First-principles data

Q: What does r2SCAN give for LaLuCr₂CSi₂ in Cmcm?
A: The atomic volume is 16.9 Å³ per atom.

Q: What does r2SCAN give for ordered Ta₀.₂₅Nb₀.₇₅As₀.₅P₀.₅ in C2?
A: The density of states within about 0.4 eV of the Fermi energy is 0.225 states/eV per atom.

Task: estimate the HSE06 result for a Bi-for-Ge substitution (BiGe) in stannite-type CZGeS (1 in 4) (remark: doubtful: it includes the strain energy of another functional's geometry).
Answer: energy of substitution 1.97 eV

Task: estimate the r2SCAN result for A15 V₃Ir.
Answer: density of states within about 0.4 eV of the Fermi energy 0.704 states/eV per atom

Q: What does PBEsol give for LuScNi₂Ga₄ in Amm2?
A: The isotropic aggregate VP is 4.985 km/s, the transverse wave speed cT in a polycrystalline solid is 2.836 km/s and the Debye temperature (elastic) is 376.5 K.

Task: estimate the PBEsol result for Cs2Cu2Cd2SeS3 in Cm (remark: doubtful).
Answer: hole effective mass (harmonic mean over directions) 1.202 mₑ

Task: estimate the SevenNet-0 (machine-learned potential) result for LuScNb2O8 in P2.
Answer: B0 145 GPa

Task: estimate the r2SCAN result for the neutral Rh vacancy (VRh) (site 1 of 3) in La₂Rh₄CuSn₃ in P4̄m2 (30-atom cell, from the pure elements).
Answer: E_f 1.33 eV

Q: What does r2SCAN give for HgTl₄S₂ in P1̄?
A: The unit-cell edge length a is 4.057 Å, the lattice parameter b is 7.161 Å and the cell parameter along the c axis is 8.920 Å.

Q: What does SCAN give for a neutral Cd self-interstitial (Cdᵢ) in CdZn₂Se₃ in I4̄m2 (30-atom cell, from the pure elements) (remark: doubtful: it includes the strain energy of another functional's geometry)?
A: The E_f is 2.68 eV.

Q: What does TASK give for InAl₃BAs₅ (112̄0) in R3m (3.9 Å film)?
A: The IP is 5.55 eV.

Task: estimate the r2SCAN result for LaZnPO in P4/nmm.
Answer: heat of formation -2.09 eV/atom